DFT results

| Formula | Space group | Case | Functional | Remark | Result | experiment |
|---|---|---|---|---|---|---|
| ordered WSe$_{1.5}$Te$_{0.5}$ | Pmm2, #25 | Bi$_{\mathrm{Te}}$, substitution level 1/4 | mBJ | - | theoretical widest gap near the Fermi level 0.579 eV; theoretical gap between filled and empty levels 0.000 eV | - |
| Cs2KZrOF5 | I4mm | neutral F vacancy (6-fold site), 30-atom cell | PBEsol | doubtful: two programs disagree under PBEsol | theoretical widest gap near the Fermi level 3.424 eV | - |
| LiCaSb | Pnma, #62 | Ni$_{\mathrm{Li}}$, substitution level 1/8 | HSE06 | doubtful | theoretical widest gap near the Fermi level 0.869 eV; net spin moment of the cell 1 μB | - |
| NaAg$_{2}$Cl$_{3}$ | I4/mmm, #139 | - | HSE06 | - | theoretical widest gap near the Fermi level 2.894 eV; theoretical gap between filled and empty levels 2.894 eV | - |
| AgCuCdSiSe$_{4}$ | I$\bar{4}$, #82 | - | M11 | - | theoretical widest gap near the Fermi level 5.887 eV; theoretical gap between filled and empty levels 5.887 eV | - |
| FrTl$_{3}$I$_{4}$ | Cmmm, #65 | neutral Vac$_{\mathrm{Tl}}$ (site 2 of 2), simulation box of 32 atoms | BEEF-vdW | - | theoretical widest gap near the Fermi level 2.838 eV; theoretical gap between filled and empty levels 0.000 eV | - |
| 2H-WS2 | P63/mmc | Si substituting for W, 1 in 8 | HSE06+D3(BJ) | - | theoretical widest gap near the Fermi level 0.901 eV; theoretical gap between filled and empty levels 0.000 eV | undoped WS2 (2H, P63/mmc): band gap = 1.35 eV (bulk) |
| trirutile Ta$_{2}$VO$_{6}$ | - | Pb$_{\mathrm{Ta}}$, substitution level 1/8 | mBEEF | not the ground state | theoretical widest gap near the Fermi level 0.501 eV; theoretical gap between filled and empty levels 0.000 eV | - |
| ordered Pb$_{2}$SnS$_{1.5}$Te$_{1.5}$ | P3m1, #156 | neutral Vac$_{\mathrm{Sn}}$ (next to 6 Te), simulation box of 48 atoms | WC | - | theoretical widest gap near the Fermi level 0.480 eV; theoretical gap between filled and empty levels 0.000 eV | - |
| Bi2SSeI2 | - | sheet | HSE06 | - | theoretical widest gap near the Fermi level 2.245 eV; theoretical gap between filled and empty levels 2.245 eV | - |
| wurtz-stannite Cu$_{2}$CdSiS$_{4}$ | - | Pt$_{\mathrm{Cd}}$, substitution level 1/4 | PBEsol | - | theoretical widest gap near the Fermi level 0.846 eV; theoretical gap between filled and empty levels 0.000 eV | undoped Cu2CdSiS4 (wurtz-stannite, Pmn21): band gap = 2.45 eV (300 K, indirect) |
| ordered Ga$_{0.5}$Al$_{0.5}$P$_{0.875}$As$_{0.125}$ | P1, #1 | - | LDA | - | theoretical widest gap near the Fermi level 1.304 eV; theoretical gap between filled and empty levels 1.304 eV | - |
| Na$_{2}$BSO$_{4}$F$_{3}$ | P$\bar{1}$, #2 | N$_{\mathrm{O}}$ (site 2 of 4), doped with 6.25% nitrogen | HISS | doubtful | theoretical widest gap near the Fermi level 4.341 eV | - |
| zinc-blende GaN | F-43m | Pt substituting for Ga, 1 in 27 | DD-r2SCANH | - | theoretical widest gap near the Fermi level 2.124 eV; theoretical gap between filled and empty levels 2.124 eV; net spin moment of the cell 3 μB; largest spin moment on one atom 1.216 μB | undoped GaN (zincblende, F-43m): band gap = 3.3 eV (0 K) |
| Bi$_{2}$Si$_{3}$O$_{9}$ | P6$_{3}$/m, #176 | Cr$_{\mathrm{Bi}}$, substitution level 1/4 | BLYP+U | - | theoretical widest gap near the Fermi level 2.842 eV; theoretical gap between filled and empty levels 2.842 eV | - |
| ordered Ge$_{0.7}$Si$_{0.3}$ | Cm, #8 | P$_{\mathrm{Si}}$ (site 1 of 3), substitution level 1/9 | PBEsol | - | theoretical widest gap near the Fermi level 0.310 eV; theoretical gap between filled and empty levels 0.000 eV | - |
| 15R-ZnS | R3m | Ag substituting for Zn (site 4 of 5), 1 in 15 | r2SCAN+rVV10 | - | theoretical widest gap near the Fermi level 2.413 eV; theoretical gap between filled and empty levels 0.000 eV | ZnS (phase not stated): band gap = 3.8 eV (n-type) |
| alpha-Ga2O3 | R-3c | - | r2SCAN+D3(BJ) | - | theoretical widest gap near the Fermi level 3.427 eV; theoretical gap between filled and empty levels 3.427 eV | band gap = 5.1 eV (α, corundum) |
| Pb$_{3}$Cd$_{3}$S$_{4}$Se$_{2}$ | Cm, #8 | neutral Vac$_{\mathrm{Pb}}$ (site 1 of 3), simulation box of 36 atoms | PBEsol | - | theoretical widest gap near the Fermi level 1.009 eV; theoretical gap between filled and empty levels 0.000 eV | - |
| InRhF$_{6}$ | C2/m, #12 | neutral Vac$_{\mathrm{F}}$ (site 2 of 2), simulation box of 32 atoms | vdW-DF | - | theoretical widest gap near the Fermi level 0.626 eV; theoretical gap between filled and empty levels 0.626 eV | - |
| MgLa$_{2}$GeO$_{6}$ | R$\bar{3}$, #148 | - | HSE06 | - | theoretical widest gap near the Fermi level 6.201 eV; theoretical gap between filled and empty levels 6.201 eV | - |
| α-P$_{3}$N$_{5}$ | C2/c, #15 | - | PBEsol | - | theoretical widest gap near the Fermi level 3.528 eV; theoretical gap between filled and empty levels 3.528 eV | P3N5 (amorphous): optical gap = 5.1 eV (film, approximate value) |
| ordered WSSe$_{0.5}$Te$_{0.5}$ | P3m1, #156 | As$_{\mathrm{Te}}$ (site 2 of 2), substitution level 1/6 | HSE06 | doubtful | theoretical widest gap near the Fermi level 0.305 eV | - |
| ordered In$_{0.5}$Ga$_{0.5}$S$_{0.25}$Se$_{0.75}$ | P1, #1 | Bi$_{\mathrm{S}}$ (site 2 of 2), substitution level 1/4 | HSE06+D3(BJ) | - | theoretical widest gap near the Fermi level 0.761 eV; theoretical gap between filled and empty levels 0.000 eV | - |